First-principles data

Formula & Space group & Case & Method & Remark & Result \\
\hline
Bi$_{2}$InTe & #2 & - & BLYP & - & N(E) within ~0.4 eV of E$_{F}$ 0.310 states/eV per atom \\
CdGeSiSrZn & #5 & - & DFT (LDA) & - & N(E) within ~0.4 eV of E$_{F}$ 0.271 states/eV per atom \\
TaAu4 & C2/m & on the lattice of VAu4 & optB88-vdW & - & N(E) within ~0.4 eV of E$_{F}$ 0.698 states/eV per atom \\
Pt$_{2}$Se$_{5}$TaTe & #8 & - & r2SCAN+D3(BJ) & - & N(E) within ~0.4 eV of E$_{F}$ 0.272 states/eV per atom \\
AgAuSb & #129 & - & hybrid DFT (HSE06) & - & N(E) within ~0.4 eV of E$_{F}$ 0.253 states/eV per atom; max. Γ phonon freq. (computed cell) 156.1 cm^-1 \\
RuPdO4 & Cmmm & - & MS0 & - & N(E) within ~0.4 eV of E$_{F}$ 0.526 states/eV per atom \\
Au$_{2}$Hf$_{2}$PdPt$_{3}$ & #21 & - & DFT-PBEsol & - & N(E) within ~0.4 eV of E$_{F}$ 0.287 states/eV per atom; VRH shear modulus G 94.15 GPa; modulus of elasticity (Hill average) 247.4 GPa; max. Γ phonon freq. (computed cell) 181.7 cm^-1; HfPd$_{2}$Au–HfPt$_{2}$Au mixing energy (I4/mmm endmembers as reference) -6.449 meV atom⁻¹; ν (Hill average) 0.314 \\
HfN$_{3}$Zr$_{2}$ & #187 & in the HfNb$_{2}$N$_{3}$ lattice & BEEF-vdW & - & N(E) within ~0.4 eV of E$_{F}$ 0.313 states/eV per atom \\
Hf$_{2}$PdPt$_{5}$ & #139 & - & DFT-PBEsol & - & N(E) within ~0.4 eV of E$_{F}$ 0.151 states/eV per atom; VRH shear modulus G 120.8 GPa; modulus of elasticity (Hill average) 312.1 GPa; max. Γ phonon freq. (computed cell) 204.8 cm^-1; HfPd$_{3}$–HfPt$_{3}$ mixing energy (Pm$\bar{3}$m endmembers as reference) -13.48 meV atom⁻¹; ν (Hill average) 0.292 \\
Hf2V3NbN6 & P-6m2 & on the lattice of Hf2Ta3NbN6 & hybrid DFT (HSE06) & - & N(E) within ~0.4 eV of E$_{F}$ 0.283 states/eV per atom \\
PSY$_{2}$ & #12 & - & optB88-vdW & - & N(E) within ~0.4 eV of E$_{F}$ 0.339 states/eV per atom \\
Al$_{4}$CoMn & #123 & - & DFT (LDA) & - & N(E) within ~0.4 eV of E$_{F}$ 0.574 states/eV per atom; electron spin polarization in an energy window around E$_{F}$ -42.29 %; largest atomic spin magnetic moment 0.770 Bohr magnetons \\
LaP$_{2}$Sn & #123 & - & hybrid DFT (HSE06) & doubtful & N(E) within ~0.4 eV of E$_{F}$ 0.290 states/eV per atom \\
CrO2 & Pa-3 & - & r2SCAN+SOC & - & N(E) within ~0.4 eV of E$_{F}$ 0.222 states/eV per atom; largest atomic spin magnetic moment 2.500 Bohr magnetons; magnitude of the largest atomic orbital magnetic moment 0.024 Bohr magnetons \\
BiH$_{2}$Sr$_{2}$ & #139 & - & hybrid DFT (HSE06) & - & N(E) within ~0.4 eV of E$_{F}$ 0.133 states/eV per atom \\
As$_{3}$P & #164 & - & r2SCAN+D3(BJ) & - & N(E) within ~0.4 eV of E$_{F}$ 0.126 states/eV per atom; max. Γ phonon freq. (computed cell) 381.9 cm^-1; ΔE$_{mix}$ vs. P$\bar{3}$m1 P and P$\bar{3}$m1 As 17.24 meV atom⁻¹ \\
LaPt2Au & C2/m & - & hybrid DFT (HSE06) & - & N(E) within ~0.4 eV of E$_{F}$ 0.241 states/eV per atom \\
As$_{5}$Nb$_{6}$P & #189 & in the Mo$_{6}$As$_{5}$P lattice & SCAN & - & N(E) within ~0.4 eV of E$_{F}$ 0.261 states/eV per atom \\
SiTiY & #129 & - & DFT (r2SCAN) & - & N(E) within ~0.4 eV of E$_{F}$ 0.947 states/eV per atom; max. Γ phonon freq. (computed cell) 308.3 cm^-1 \\
GaIrMgNi & #119 & - & BEEF-vdW & doubtful: it relaxed to a cell whose proportions differ from the given one's by over 8% & N(E) within ~0.4 eV of E$_{F}$ 0.372 states/eV per atom \\
CuAl2-type Ta2Ni & I4/mcm & - & DFT (r2SCAN) & - & N(E) within ~0.4 eV of E$_{F}$ 0.839 states/eV per atom \\
TiAg & P4/mmm & - & DFT (LDA) & - & N(E) within ~0.4 eV of E$_{F}$ 1.243 states/eV per atom; max. Γ phonon freq. (computed cell) 261.8 cm^-1 \\
TaNb7Pt4 & I4mm & - & optB88-vdW & - & N(E) within ~0.4 eV of E$_{F}$ 0.826 states/eV per atom \\
CSn$_{7}$ & #215 & - & hybrid DFT (HSE06) & - & N(E) within ~0.4 eV of E$_{F}$ 0.238 states/eV per atom \\
Hf2CrIn & Cmmm & - & DFT (r2SCAN) & - & N(E) within ~0.4 eV of E$_{F}$ 0.622 states/eV per atom \\
MoN$_{2}$Ti & #174 & in the ZrMoN$_{2}$ lattice & hybrid DFT (HSE06) & - & N(E) within ~0.4 eV of E$_{F}$ 0.178 states/eV per atom \\
BPt$_{2}$Zn & #74 & - & DFT (r2SCAN) & - & N(E) within ~0.4 eV of E$_{F}$ 0.244 states/eV per atom \\
A15 Mo$_{3}$Pt & - & - & SG4 & - & N(E) within ~0.4 eV of E$_{F}$ 1.004 states/eV per atom \\
Au$_{2}$Cu & #2 & - & hybrid DFT (HSE06) & - & N(E) within ~0.4 eV of E$_{F}$ 0.226 states/eV per atom \\
FeMnP$_{2}$Zr & #22 & - & DFT (r2SCAN) & - & N(E) within ~0.4 eV of E$_{F}$ 0.544 states/eV per atom \\
Ni$_{2}$Ta & #227 & - & DFT-PBEsol & - & N(E) within ~0.4 eV of E$_{F}$ 1.230 states/eV per atom; max. Γ phonon freq. (computed cell) 408.2 cm^-1 \\
ScSeTe & #8 & - & DFT (LDA) & - & N(E) within ~0.4 eV of E$_{F}$ 0.214 states/eV per atom; ScSe$_{2}$–ScTe$_{2}$ mixing energy (C2/m endmembers as reference) 30.01 meV atom⁻¹ \\